Calculated properties

With r²SCAN, we obtain for tetragonal ZrMoN (P4/nmm, No. 129) (+1% [110] uniaxial strain) a bulk resistivity at room temperature of 20 μΩ cm. Calculations on tetragonal CuGaAl (P4/nmm, No. 129) with r²SCAN yield a bulk resistivity at room temperature of 6 μΩ cm. With r²SCAN, we obtain for CaCu (Cmcm) a bulk resistivity at room temperature of 9 μΩ cm. Calculations on tetragonal CaNi2Ge2 (I4/mmm, No. 139) with r²SCAN yield a bulk resistivity at room temperature of 18 μΩ cm. Calculations on trigonal PtAl3 (P-3m1, No. 164) (lattice parameters set to CuAl3 values) with r²SCAN yield a bulk resistivity at room temperature of 7 μΩ cm. Calculations on tetragonal Zr5Zn (P4/mmm, No. 123) with PBEsol yield a bulk resistivity at room temperature of 67 μΩ cm. With PBEsol, we obtain for hexagonal Zr2Sn (P6_3/mmc, No. 194) (remark: doubtful) a bulk resistivity at room temperature of 40 μΩ cm. Calculations on orthorhombic LaIn2 (Imma, No. 74) with PBEsol yield a bulk resistivity at room temperature of 81 μΩ cm. With PBEsol, we obtain for epsilon-W2C a bulk resistivity at room temperature of 39 μΩ cm. As measured, W2C (phase not stated) has a resistivity of 80 μΩ cm. With PBEsol, we obtain for Mg6IrAg2 (P-3m1) a bulk resistivity at room temperature of 9 μΩ cm. Calculations on LaZn2Ga3 (P6/mmm) with r²SCAN yield a bulk resistivity at room temperature of 18 μΩ cm. Calculations on hexagonal ordered Hf0.5Ti0.5Al3 (P-6m2, No. 187) with r²SCAN yield a bulk resistivity at room temperature of 27 μΩ cm. With PBEsol, we obtain for MgY2Cu (P4mm) (remark: doubtful) a bulk resistivity at room temperature of 97 μΩ cm. With r²SCAN, we obtain for 211 MAX phase V2AlC a bulk resistivity at room temperature of 19 μΩ cm. When it is measured, the resistivity is 25 μΩ cm (211 MAX phase, 300 K). Calculations on tetragonal CaMgSi2Al (I-4m2, No. 119) (lattice parameters set to CaMgGa2Al values) with r²SCAN yield a bulk resistivity at room temperature of 37 μΩ cm. Calculations on hexagonal Hf4N2AsTe (P-6m2, No. 187) (lattice parameters set to Hf4C2AsTe values) with r²SCAN yield a bulk resistivity at room temperature of 57 μΩ cm. Calculations on rhombohedral Ca2Pt3Si (R-3m, No. 166) with r²SCAN yield a bulk resistivity at room temperature of 22 μΩ cm. With PBEsol, we obtain for Au2AgGa (P4/mmm) (on the lattice of Pd2AgGa) a bulk resistivity at room temperature of 6 μΩ cm. With PBEsol, we obtain for orthorhombic ordered Ti1.5Hf0.5CN (Cmmm, No. 65) (lattice parameters set to Ti3NbC2N2 values) a bulk resistivity at room temperature of 16 μΩ cm. With r²SCAN, we obtain for hexagonal ZrAgCu (P-6m2, No. 187) a bulk resistivity at room temperature of 33 μΩ cm. With r²SCAN, we obtain for orthorhombic TaWV2P4 (Fmm2, No. 42) a bulk resistivity at room temperature of 27 μΩ cm. Calculations on cubic ordered Hf0.75Zr0.25 (Pm-3m, No. 221) with r²SCAN yield a bulk resistivity at room temperature of 35 μΩ cm. Calculations on hexagonal YHfPt4Al2 (P-6m2, No. 187) with PBEsol yield a bulk resistivity at room temperature of 22 μΩ cm. Calculations on cubic MgYRhCu (F-43m, No. 216) with PBEsol yield a bulk resistivity at room temperature of 28 μΩ cm. With PBEsol, we obtain for orthorhombic NbMoAgAl5 (Pmm2, No. 25) a bulk resistivity at room temperature of 42 μΩ cm. With PBEsol, we obtain for Mo6AlSi (Pm-3) a bulk resistivity at room temperature of 17 μΩ cm. With PBEsol, we obtain for hexagonal ordered Cd2PdGa0.5Al0.5 (P-6m2, No. 187) a bulk resistivity at room temperature of 8 μΩ cm. Calculations on orthorhombic Y2PtCuAl4 (Amm2, No. 38) with PBEsol yield a bulk resistivity at room temperature of 24 μΩ cm. Calculations on hexagonal Ti3GeN2 (P6_3/mmc, No. 194) with PBEsol yield a bulk resistivity at room temperature of 37 μΩ cm. With PBEsol, we obtain for cubic CaAgLaGa (F-43m, No. 216) a bulk resistivity at room temperature of 37 μΩ cm. Calculations on trigonal Zr4In2BO (P-3m1, No. 164) with PBEsol yield a bulk resistivity at room temperature of 47 μΩ cm. With PBEsol, we obtain for trigonal Ta3MoGe2C2 (P3m1, No. 156) a bulk resistivity at room temperature of 25 μΩ cm.